Simulation summary

formula & case & functional & remark & result \\
\hline
RuCp2 adsorbed on InP(100)-(2×2), ending in P dimers with one H each & not dissociated, surface concentration 0.72E14 cm-2 & rev-vdW-DF2//r²SCAN+rVV10 & not checked against measurements & adsorption energy (negative if bound) -0.59 eV \\
adsorbed Ru(CO)$_5$ on the aluminum-terminated (100) surface of RuAl already bearing 5.0 C$_2$H$_5$ per square nanometer & simulation cell of 1.61 nm² in the surface plane & optB88-vdW//rev-vdW-DF2 & the same calculation in rev-vdW-DF2 missed its lab check on clean surfaces & adsorption energy E$_{ads}$ (negative = bound) -0.75 eV; change in adsorption energy relative to the clean surface (positive = weaker binding) 1.40 eV \\
MoOCl4 adsorbed on Mo(110) precovered with 5.3 CO per nm² & 1.12 nm² cell & r²SCAN+rVV10//rev-vdW-DF2 & the same calculation in rev-vdW-DF2 missed its lab check on clean surfaces; a pose with a barely broken bond is lower; an adsorbed state may be short-lived; it may split as it lands & adsorption energy E$_{ads}$ (negative = bound) -5.49 eV; change in adsorption energy relative to the clean surface (positive = weaker binding) 1.30 eV \\
RhCl3 adsorbed on Si-terminated MnP-type RhSi(011) (axes b < a < c) precovered with 7.6 Cl per nm² & 1.58 nm² cell & RPBE//rev-vdW-DF2 & the same calculation in rev-vdW-DF2 missed its lab check on clean surfaces; the layer rearranges into a higher form than its reference, and a lower one may exist; an adsorbed state may be short-lived & adsorption energy E$_{ads}$ (negative = bound) 0.23 eV \\
HBr adsorbed on GaN(0001) with 3/4 of the surface Ga atoms capped by H & not dissociated, surface concentration 0.95E14 cm-2 & RPBE-D3//r²SCAN+rVV10 & not checked against measurements; the slab has an unscreened polarization field; at best metastable, as a reacted form is lower in r2SCAN+rVV10 & adsorption energy (negative if bound) -0.17 eV \\
HCN adsorbed on Al/Cu-terminated θ-CuAl2(101) & - & r²SCAN+rVV10//rev-vdW-DF2 & the same calculation in rev-vdW-DF2 missed its lab check & adsorption energy E$_{ads}$ (negative = bound) -1.55 eV; formation energy relative to CH$_4$(g), NH$_3$(g) and H$_2$(g) 2.04 eV \\
Rh(EtCp)(CO)2 adsorbed on Rh(111) precovered with 7.6 CO per nm² & simulation cell of 1.57 nm² in the surface plane & r²SCAN+rVV10//rev-vdW-DF2 & the same calculation in rev-vdW-DF2 missed its lab check on clean surfaces; the slab's lower magnetic state isn't used & adsorption energy E$_{ads}$ (negative = bound) -3.56 eV \\
SiCl3CH3 adsorbed on Mo/Si-terminated tetragonal MoSi2(110) & - & r²SCAN+rVV10//rev-vdW-DF2 & the same calculation in rev-vdW-DF2 missed its lab check & adsorption energy E$_{ads}$ (negative = bound) -1.56 eV; formation energy w.r.t. CH$_4$(g) + SiH$_4$(g) + HCl(g) + H$_2$(g) -4.05 eV \\
IrCl3 adsorbed on Si-terminated IrSi(011) (axes b < a < c) precovered with 7.6 Si per nm² & 1.57 nm² cell & optB88-vdW//rev-vdW-DF2 & the same calculation in rev-vdW-DF2 missed its lab check on clean surfaces; an adsorbed state may be short-lived; it may split as it lands & adsorption energy E$_{ads}$ (negative = bound) -6.41 eV \\
Ni(iPr-dad)2 adsorbed on Ni/Si-terminated NiSi(111) precovered with 2.6 H per nm² & 1.54 nm² cell, iPr-dad: 1,4-diisopropyl-1,4-diazabutadiene & r²SCAN+rVV10//rev-vdW-DF2 & the same calculation in rev-vdW-DF2 missed its lab check on clean surfaces & adsorption energy E$_{ads}$ (negative = bound) -1.44 eV \\
Co/Si-terminated CoSi$_2$(110) with adsorbed CHCNH$_2$ & - & rev-vdW-DF2 & this method missed its lab check & adsorption energy E$_{ads}$ (negative = bound) -2.92 eV; formation energy relative to CH$_4$(g), NH$_3$(g) and H$_2$(g) 2.17 eV \\
Zr(NEtMe)4 adsorbed on bare wurtzite ZnO(10-10) & not dissociated, surface concentration 0.54E14 cm-2 & ωB97M-V//r²SCAN+rVV10 & not checked against measurements & adsorption energy (negative if bound) -4.13 eV \\
TaCl$_5$ on Al-precovered (17.2 nm⁻²), Al-terminated Al$_3$Ta(110) & simulation cell of 1.4 nm² in the surface plane & rev-vdW-DF2 & this method missed its lab check on clean surfaces; an adsorbed state may be short-lived & adsorption energy E$_{ads}$ (negative = bound) -1.04 eV; change in adsorption energy relative to the clean surface (positive = weaker binding) 1.26 eV \\
CO adsorbed on Al-terminated D023-ZrAl3(110) & - & r²SCAN+rVV10//rev-vdW-DF2 & the same calculation in rev-vdW-DF2 missed its lab check & adsorption energy E$_{ads}$ (negative = bound) -1.06 eV; formation energy relative to CH$_4$(g), H$_2$O(g) and H$_2$(g) 2.01 eV \\
BH$_2$OC(CF$_3$)(CHC(CF$_3$)(O))(ads) on Ir(111) & - & optB88-vdW//rev-vdW-DF2 & the same calculation in rev-vdW-DF2 missed its lab check; a bond is so stretched that an adsorbate may be little more than its pieces; a lower, chelated state may have been missed; some starts fell apart, so it may be short-lived & adsorption energy E$_{ads}$ (negative = bound) -2.15 eV \\
adsorption of C$_2$H$_6$ on Ta-terminated θ-TaN(0001) (bare) & not dissociated, surface concentration 1.12E14 cm-2 & rev-vdW-DF2 & the same calculation in r2SCAN+rVV10 missed its lab check; the surface is metastable, as it has a lower form & adsorption energy (negative if bound) -0.20 eV \\
CoCp(CO)2 adsorbed on bare bixbyite In2O3(111) & not dissociated, surface concentration 0.56E14 cm-2 & r²SCAN+rVV10 & not checked against measurements & adsorption energy (negative if bound) -1.31 eV \\
MoF6 adsorbed on Si-terminated Mo3Si(110) precovered with 3.0 N(CH3)2 per nm² & 1.35 nm² cell & optB88-vdW//rev-vdW-DF2 & the same calculation in rev-vdW-DF2 missed its lab check on clean surfaces; the layer rearranges into a higher form than its reference, and a lower one may exist & adsorption energy E$_{ads}$ (negative = bound) -2.25 eV; change in adsorption energy relative to the clean surface (positive = weaker binding) -0.03 eV \\
Al(N(CH$_3$)$_2$)3 adsorbed on a (10$\bar{1}$1)-oriented, aluminum-terminated Ni$_2$Al$_3$ substrate & - & r²SCAN+rVV10//rev-vdW-DF2 & the same calculation in rev-vdW-DF2 missed its lab check & adsorption energy E$_{ads}$ (negative = bound) -3.33 eV; reaction energy to form it from solid aluminum and gaseous CH$_4$, NH$_3$ and H$_2$ 2.39 eV \\
HfCp(NMe2)3 adsorbed on hydroxylated β-Ga2O3(010), with 5.8 terminal OH and 5.8 bridging OH per nm² & coverage 0.73 per nm², intact & r²SCAN+rVV10 & not checked against measurements; at best metastable, as a reacted form is lower in r2SCAN+rVV10 & adsorption energy (negative if bound) -1.27 eV \\
CO adsorbed on chlorinated α-Al2O3(0001), with 5.1 terminal Cl and 5.1 bridging OH per nm² & coverage 0.73 per nm², intact & ωB97M-V//r²SCAN+rVV10 & not checked against measurements & adsorption energy (negative if bound) -0.22 eV \\
N$_2$O adsorbed on (0001)-oriented ruthenium after prior adsorption of 1.9 C₅H₅ groups per nm² & simulation cell of 1.59 nm² in the surface plane & RPBE//rev-vdW-DF2 & the same calculation in rev-vdW-DF2 missed its lab check on clean surfaces & adsorption energy E$_{ads}$ (negative = bound) -0.33 eV \\
MoO$_2$Cl$_2$ on the unhydroxylated, clean rutile GeO$_2$(110) slab & not dissociated, surface concentration 0.93E14 cm-2 & RPBE-D3//r²SCAN+rVV10 & not checked against measurements; depends on the slab's thickness & adsorption energy (negative if bound) -1.13 eV \\
acetylacetone (enol) adsorbed on Ge(110), with one H on each top Ge atom & coverage 0.74 per nm², intact & HSE06-D3//r²SCAN+rVV10 & not checked against measurements & adsorption energy (negative if bound) -0.46 eV \\